| Compound | Case | Method | Remark | Result |
|---|---|---|---|---|
| amorphous In-Zn oxide (In:Zn = 2:1) | O atom (bonded to 2 In and 2 Zn; 3.90 Å from the defect) at an O vacancy holding one H (charge -1; as H on metal; the missing O was bonded to 3 In; nearest metals In at 1.9 Å, In at 2.0 Å, In at 2.7 Å, Zn at 3.0 Å and Zn at 3.1 Å) | r²SCAN | such values missed their lab check; a learned potential made the glass; it may ionize in a larger cell; metals trap two of the electrons, and in HSE06 such forms are almost never as stable as charge +1 | NQCC C_Q for ¹⁷O 1.90 MHz; quadrupolar asymmetry 0.84 |
| non-crystalline Ga-Zn oxide of metal composition Ga:Zn = 5:1 | O atom (bonded to 3 Ga; 2.80 Å from the defect) at an O vacancy holding two H (charge +2; as one H on metal and a hydroxyl; the missing O was bonded to 3 Ga; nearest metals Ga at 1.8 Å, Ga at 1.8 Å, Ga at 2.5 Å, Ga at 3.3 Å and Ga at 3.4 Å) | r²SCAN | such values missed their lab check; a learned potential made the glass | NQCC C_Q for ¹⁷O 6.09 MHz; quadrupolar asymmetry 0.30 |
| a-InGaZnO (In:Ga:Zn = 5:1:6) | O atom (bonded to 2 In and 2 Zn; 3.00 Å from the defect) at interstitial H (charge -1; as H on metal; nearest metals Zn at 1.7 Å, Zn at 1.8 Å, Zn at 2.9 Å, Zn at 2.9 Å and In at 3.1 Å) | r²SCAN | such values missed their lab check; a learned potential made the glass; usually not the lowest form at this charge; the sign means little, as η is near 1 | NQCC C_Q for ¹⁷O 2.71 MHz; quadrupolar asymmetry 0.98 |
| a-InGaZnO (In:Ga:Zn = 3:2:1) | O atom (bonded to 1 In and 2 Ga; 3.17 Å from the defect) at interstitial H (charge -1; as H on metal; nearest metals Zn at 1.8 Å, In at 1.8 Å, In at 2.7 Å, Zn at 3.3 Å and Zn at 3.3 Å) | HSE06 on r2SCAN geometries | such values missed their lab check; a learned potential made the glass; usually not the lowest form at this charge | NQCC C_Q for ¹⁷O 5.76 MHz |
| non-crystalline Ga-Zn oxide of metal composition Ga:Zn = 2:1 | O atom (bonded to 3 Ga; 3.64 Å from the defect) (the higher in coupling of 2 such) at interstitial H (charge +1; as a hydroxyl; nearest metals Ga at 2.3 Å, Ga at 2.4 Å, Ga at 2.6 Å, Ga at 3.3 Å and Ga at 3.3 Å) | r²SCAN | such values missed their lab check; a learned potential made the glass | NQCC C_Q for ¹⁷O 4.89 MHz; quadrupolar asymmetry 0.66 |
| a-InGaZnO (In:Ga:Zn = 1:1:2) | O atom (bonded to 2 In and 2 Zn; to 2 In and 1 Zn without the defect; 2.41 Å from the defect) at interstitial H (charge -1; as H on metal; nearest metals Ga at 1.7 Å, Zn at 2.2 Å, In at 2.2 Å, Zn at 2.8 Å and In at 3.1 Å) | HSE06 on r2SCAN geometries | such values missed their lab check; a learned potential made the glass; usually not the lowest form at this charge | NQCC C_Q for ¹⁷O 3.79 MHz |
| amorphous In-Ga oxide (In:Ga = 3:1) | O atom (bonded to 4 In at 2.10 to 2.25 Å), defect-free, quenched sample 5 | HSE06 on r2SCAN geometries | such values missed their lab check; a learned potential made the glass | NQCC C_Q for ¹⁷O -2.37 MHz |
| non-crystalline In-Ga oxide of metal composition In:Ga = 2:1 | O atom (bonded to 1 In and 2 Ga; 2.39 Å from the defect) at an O vacancy holding one H (charge -1; as H on metal; the missing O was bonded to 2 In and 2 Ga; nearest metals In at 1.6 Å, In at 2.0 Å, Ga at 2.2 Å, Ga at 3.0 Å and Ga at 3.3 Å) | LAK on r2SCAN geometries | such values missed their lab check; a learned potential made the glass; it may ionize in a larger cell; metals trap two of the electrons, and in HSE06 such forms are almost never as stable as charge +1; includes a lasting rearrangement of the glass | NQCC C_Q for ¹⁷O 5.34 MHz |